DFT-PBEsol gives InAlO3 (No. 155) ((0001)-plane biaxial strain: -3%) a unit cell dimension a of 5.037 Å, a cell length c of 13.98 Å, a ρ_calc of 6.154 g/cm3, a ⟨dNN⟩ of 1.952 Å, a shortest bond length from O to its first coordination sphere of 1.899 Å and a d_max from O to its first coordination shell of 2.046 Å.
PET-MAD-S 1.6 (machine-learned potential) predicts that Cs2GeF6 (Fm-3m) has an E_f of -3.04 eV per atom.
DFT-PBE predicts that a two-dimensional (2D) nanosheet of TaZrTiS6 has a ⟨dNN⟩ of 2.475 Å, a thickness between the outermost atoms of 2.952 Å, a unit cell dimension a of 6.042 Å and a Ta-site bond length averaged over the 6 nearest neighbours of 2.474 Å.
MEAM (force field) predicts that MnFe3Ni12 (No. 123) has a G_VRH of 88.08 GPa, a Young's modulus (Voigt–Reuss–Hill average) of 227.7 GPa, a single-crystal elastic constant C11 of 271.8 GPa, a single-crystal elastic constant C12 of 137.8 GPa, a single-crystal elastic constant C13 of 138.1 GPa and a single-crystal elastic constant C33 of 273.8 GPa.
PET-MAD-S 1.6 (machine-learned potential) gives CsKHfF6 (No. 156) an incompressibility of 26 GPa.
HSE06@PBE gives W2SeTe3 (No. 156) ((0001)-plane biaxial strain: -0.8%) a calculated band gap Eg of 1.02 eV.
DFT-PBEsol predicts that Nb2CAl MAX phase has an E_f of -0.59 eV per atom.
DFT-PBE predicts that TiMn5Sn2 (No. 38) ((100)-plane biaxial strain: +1.5%) (remark: doubtful) has a density of electronic states g(E) within roughly 0.2 eV on either side of the Fermi level of 0.799 states/eV per atom, a spin polarisation near the Fermi level of -13.64 %, a largest local magnetic moment (spin contribution) of 2.293 Bohr magnetons, a strain energy per atom of 4.536 meV/atom and an average in-plane stress (tensile positive) of 3.305 GPa.
vdW-DF-cx gives CaPb2Zr3O9 (No. 99) (-1.5% biaxial (001) strain at constant perpendicular cell length) a calculated Eg^dir of 3.237 eV.
DFT-PBEsol predicts that Hf2ZrNbO8 (No. 25) (under uniaxial strain of +2% in the [100] direction, other dimensions fixed) has a strain energy per atom of 4.927 meV/atom and a uniaxial stress (+ tensile, − compressive) of 7.685 GPa.
PBE+D2 predicts that orthorhombic SrRuO3 has a density of electronic states g(E) within roughly 0.4 eV on either side of the Fermi level of 0.850 states/eV per atom.
DFT-PBE gives LaSc2S4I (No. 123) (remark: doubtful: it includes the strain energy of another functional's geometry) an E_f of -1.79 eV per atom.
MACE-MPA-0 (machine-learned potential) gives CoNiGeSi (No. 6) an E_f of -0.40 eV per atom.
DFT-PBEsol predicts that MgGeN2 (No. 156) has an incompressibility of 139 GPa.
DFT-PBE gives HfNbTi2O8 (Cmm2) a magnetization M of 0.08 μB per atom.
optB88-vdW predicts that Sc2GaAlO6 (No. 8) (-1.5% axial strain in the [100] direction) has an effective mass of electrons of 0.60 m₀.
MACE-MPA-0 (machine-learned potential) gives Hf4Zr3Mn (No. 25) a min. optical phonon freq. at Γ (imag. as negative) of 37.04 cm⁻¹.
DFT-PBE gives WN (No. 186) a density of electronic states g(E) within roughly 0.4 eV on either side of the Fermi level of 0.388 states/eV per atom.
DFT-r2SCAN gives Lu3Ru2 (P63/m) a calculated band gap Eg of 0.00 eV.
DFT-PBE predicts that Hf2Cd (No. 139) (remark: without LO-TO splitting) has a top zone-centre optical mode of 143 cm⁻¹.
PET-MAD-S 1.6 (machine-learned potential) predicts that Hf9Zr (No. 187) has a volume of 22.6 Å3/atom.
PET-MAD-S 1.6 (machine-learned potential) gives Pt3IrAl4 (No. 146) (+2% axial strain in the [0001] direction) a volume of 14.5 Å3/atom.
PET-OMat-S (machine-learned potential) gives CrMnPt2Cd2 (No. 160) (remark: not the ground state) a single-crystal elastic constant C44 of 19.21 GPa.
DFT-PBE gives HfZrTi2Si4 (No. 6) a unit cell dimension a of 5.162 Å, a b lattice parameter of 3.719 Å, a cell length c of 6.780 Å, a ρ_calc of 6.097 g/cm3, a ⟨dNN⟩ of 2.544 Å and a cell angle beta (conventional cell) of 91.07 degrees.